Formula  Space group  System  Functional  Remark  Result
gallium nitride GaN  -  Ruᵢ, net spin 0 μB at charge +2 and 1 μB at charge +1  HISS  one charge is never the lowest (negative U); from an extrapolated curve; such barriers missed their lab check, and real ones can be far lower  classical capture barrier from the configuration-coordinate curves (electron capture at charge +2) 0.01 eV
monoclinic hafnium zirconium oxide HfZrO₄  Pc, monoclinic  Va_O, on the O site with 2 Hf + 2 Zr neighbours at a mean 2.19 Å, net spin 1 μB at charge -1 and 0 μB at charge -2  DD-r2SCAN  such barriers missed their lab check, and real ones can be far lower  classical capture barrier from the configuration-coordinate curves (electron capture at charge -1) 0.00 eV; Marcus capture barrier (electron capture at charge -1) 0.01 eV
alpha-Al₂O₃  -  Coᵢ, net spin 1 μB at charge 0 and 0 μB at charge -1  DFT (r2SCAN)  one charge is never the lowest (negative U); a lower electronic state was found; such barriers missed their lab check, and real ones can be far lower  classical capture barrier from the configuration-coordinate curves (electron capture at charge 0) 0.27 eV; Marcus capture barrier (electron capture at charge 0) 0.10 eV; Marcus capture barrier (hole capture at charge -1) 2.35 eV
Ge  -  Cᵢ, net spin 1 μB at charge +1 and 0 μB at charge 0  DFT (r2SCAN)  the spin is unsure; such barriers missed their lab check, and real ones can be far lower  classical capture barrier from the configuration-coordinate curves (hole capture at charge 0) 0.00 eV
Si  -  Ga_Si–Pt_Si pair, net spin 0 μB at charge +1 and 1 μB at charge 0  hybrid DFT (HSE06)  from an extrapolated curve; such barriers missed their lab check, and real ones can be far lower  classical capture barrier from the configuration-coordinate curves (electron capture at charge +1) 0.64 eV; classical capture barrier from the configuration-coordinate curves (hole capture at charge 0) 0.22 eV
4H-SiC  P63mc  interstitial Ag, net spin 0 μB at charge +1 and 1 μB at charge 0  HISS  one charge is never the lowest (negative U); one vibration describes it poorly; from an extrapolated curve; such barriers missed their lab check, and real ones can be far lower  classical capture barrier from the configuration-coordinate curves (electron capture at charge +1) 0.23 eV; Marcus capture barrier (electron capture at charge +1) 0.04 eV; Marcus capture barrier (hole capture at charge 0) 0.44 eV
monoclinic HfO₂  -  Moᵢ, net spin 1 μB at charge -1 and 0 μB at charge -2  DD-r2SCAN  the carrier changes its orbital on the way; such barriers missed their lab check, and real ones can be far lower  classical capture barrier from the configuration-coordinate curves (electron capture at charge -1) 0.03 eV; Marcus capture barrier (electron capture at charge -1) 0.02 eV
InGaZnO4  P2/m  interstitial Ga, with its cations ordered, net spin 0 μB at charge +3 and 1 μB at charge +2, in a metastable form at charge +3  DFT (r2SCAN)  the same atoms are lower as another defect; one charge is never the lowest (negative U); from an extrapolated curve; such barriers missed their lab check, and real ones can be far lower  classical capture barrier from the configuration-coordinate curves (electron capture at charge +3) 0.09 eV; Marcus capture barrier (electron capture at charge +3) 0.10 eV; Marcus capture barrier (hole capture at charge +2) 0.21 eV
beta-Si₃N₄  P6₃/m, hexagonal  Rhᵢ, net spin 0 μB at charge -1 and 1 μB at charge -2  DD-r2SCAN  one charge is never the lowest (negative U); such barriers missed their lab check, and real ones can be far lower  classical capture barrier from the configuration-coordinate curves (electron capture at charge -1) 0.03 eV; Marcus capture barrier (electron capture at charge -1) 0.02 eV
bixbyite In2O3  Ia-3  Mo on In's site, on the In site with 6 O neighbours at a mean 2.19 Å, net spin 0 μB at charge +3 and 1 μB at charge +2  hybrid DFT (HSE06)  from an extrapolated curve; such barriers missed their lab check, and real ones can be far lower  classical capture barrier from the configuration-coordinate curves (electron capture at charge +3) 0.00 eV
α-quartz SiO₂  -  Pd_Si, net spin 2 μB at charge 0 and 1 μB at charge -1, in a metastable form at charge -1  hybrid DFT (HSE06)  the spin is unsure; a lower state was found; from an extrapolated curve; such barriers missed their lab check, and real ones can be far lower  classical capture barrier from the configuration-coordinate curves (hole capture at charge -1) 0.91 eV
beta-Ga₂O₃  -  As_O, on the O site with 3 Ga neighbours at a mean 1.91 Å, net spin 0 μB at charge +1 and 1 μB at charge 0, in a metastable form at charge +1  hybrid DFT (HSE06)  a lower electronic state was found; one charge is never the lowest (negative U); one vibration describes it poorly; such barriers missed their lab check, and real ones can be far lower  classical capture barrier from the configuration-coordinate curves (electron capture at charge +1) 0.13 eV
CuAu-type GaInAs₂  -  Va_Ga, net spin 0 μB at charge -1 and 1 μB at charge -2  DD-r2SCAN  the spin is unsure; may be a broken-symmetry spin state; the carrier changes its orbital on the way; from an extrapolated curve; such barriers missed their lab check, and real ones can be far lower  classical capture barrier from the configuration-coordinate curves (electron capture at charge -1) 0.00 eV; classical capture barrier from the configuration-coordinate curves (hole capture at charge -2) 0.04 eV
aluminum nitride AlN  -  Y_Al–Va_Al pair, net spin 2 μB at charge +1 and 3 μB at charge 0, in a metastable form at charge 0  DFT (r2SCAN)  the same atoms are lower as another defect; a lower electronic state was found; from an extrapolated curve; such barriers missed their lab check, and real ones can be far lower  classical capture barrier from the configuration-coordinate curves (hole capture at charge 0) 0.58 eV
hexagonal La₂O₃  -  Zn_La, net spin 1 μB at charge -2 and 0 μB at charge -3  hybrid DFT (HSE06)  one charge is never the lowest (negative U); the host also self-traps holes; such barriers missed their lab check, and real ones can be far lower  classical capture barrier from the configuration-coordinate curves (hole capture at charge -3) 2.27 eV; Marcus capture barrier (hole capture at charge -3) 1.33 eV
monoclinic ZrO₂  P2₁/c, monoclinic  Ge_Zr, net spin 1 μB at charge +1 and 0 μB at charge 0  DFT (r2SCAN)  such barriers missed their lab check, and real ones can be far lower  classical capture barrier from the configuration-coordinate curves (electron capture at charge +1) 2.02 eV
indium phosphide InP  -  Au_In, net spin 1 μB at charge -1 and 0 μB at charge -2  HISS  such barriers missed their lab check, and real ones can be far lower  classical capture barrier from the configuration-coordinate curves (electron capture at charge -1) 0.57 eV; Marcus capture barrier (electron capture at charge -1) 0.54 eV; Marcus capture barrier (hole capture at charge -2) 1.08 eV